* low-density a-InGaZnO4 (ρ = 4.75 g/cm³), In atom (bonded to 5 O at 2.11 to 2.24 Å), no defects, quench #8: r²SCAN with semicore states (remark: such values missed their lab check, which had only other elements; a learned potential made the glass) quadrupole coupling C_Q of ¹¹⁵In 234 MHz
* amorphous oxide with a metal composition of In:Ga:Zn = 10:1:1, In atom (bonded to 5 O; 3.56 Å from the defect) at an O vacancy holding two H (charge 0; as two H on metals; the missing O was bonded to 2 In, 1 Ga and 1 Zn; nearest metals Ga at 2.2 Å, Zn at 2.2 Å, In at 2.2 Å, In at 2.3 Å and In at 3.6 Å): HSE06 on r²SCAN geometries (remark: such values missed their lab check, which had only other elements; a learned potential made the glass) quadrupole coupling C_Q of ¹¹⁵In -129 MHz